Computed values

magnesium bismuth nitride Mg2BiN [No. 166], (10-14) facet | r2SCAN+rVV10 | work function: 3.9 eV
ordered GeTe0.5Se0.5 [No. 166] | r2SCAN+rVV10 | density: 6.08 g/cm³ | energy above competing phases: 74 meV/atom | cohesive energy: 3.41 eV/atom
MnC4N4H20Te2 [No. 2] | hybrid DFT (HSE06) | computed least direct gap: 2.53 eV
BaGe2 [Pnma] | HSEsol | computed band gap: 0.9 eV [lab value: band gap = 1.0 eV (orthorhombic)]
potassium tin sulfide K2Sn2S5 [No. 15] | G₀W₀@r2SCAN, before the exciton | computed band gap by G0W0, before the exciton: 2.78 eV
titanium vanadium oxide TiV3O9 [No. 12] | r2SCAN+U (remark: the magnetic order is undecided) | largest atomic moment: 0.68 μB | magnetisation: 0.07 T | size of the spin polarisation at Fermi level: 56 % | lead of parallel spins over the best other order: 0.0 meV per magnetic atom
yttrium magnesium zirconium oxide Y2MgZrO6 [No. 14] | G0W0 with the Bethe-Salpeter equation (from r2SCAN) (remark: estimated for the indirect exciton, with the direct one at 6.10 eV) | computed optical gap by G0W0 and the Bethe-Salpeter equation: 5.82 eV
Ca2PbO4 [Pbam] | DFT (r2SCAN) | shear modulus: 59 GPa | Young's modulus: 152 GPa
Ca-Ga compound CaGa3 [No. 221] | DFT (r2SCAN) | volume: 20 Å³ per atom
Ru2TiGe [Fm-3m] | r2SCAN+DMFT at 600 K with a fixed double counting | magnetic ions' share of the states at the poorer edge of the gap by DMFT, taken as 0 if there is no gap or a wide band sets it: 0.00 %
Zr2Ni3P4 [P-4m2] | DFT (r2SCAN) | bulk modulus: 175 GPa
Li2ZnSiTe4 [I-4] | r2SCAN+rVV10 | formation energy: -0.6 eV per atom